DFT results

## TaSiC2 (P3m1), Sb substituting for Ta (site 1 of 2), 1 in 8
vdW-DF-cx results
DOS near E_F (about ±0.4 eV): 0.306 states/eV per atom

## rhombohedral SnBiSbTe4 (R3m), sheet, thickness 1 layer
HSE06 hybrid DFT results
calculated direct band gap: 1.090 eV

## InAl3O6 (R3), neutral Al vacancy (site 1 of 3), 40-atom cell
DFT (PBE) results
mean outward NN displacement Δr around the defect: 0.222 Å
largest displacement magnitude among host-lattice atoms: 0.440 Å

## orthorhombic Sb2Se3 (Pnma), sheet, thickness 1 layer
DFT-LDA results
hole effective mass m_h* harmonically averaged over directions: 0.601 m₀

## C (R-3), (10-11) surface, 4.0 Å film, hydrogen-capped
HSE06@PBE results
CBM depth below vacuum: 0.85 eV

## TiIrSi2 (P21/m)
r²SCAN+rVV10 results
DOS near E_F (about ±0.2 eV): 0.479 states/eV per atom

## orthorhombic V2B3 (Cmcm), C_B (site 3 of 3), 8.33% C-doped
revPBE results
DOS near E_F (about ±0.4 eV): 0.439 states/eV per atom

## orthorhombic ordered Zr0.5Ti0.5O2 (100) (Pmn2_1), d_slab = 7.8 Å
rigid-ion Morse (force field) results
γ_surf: 0.90 J m⁻²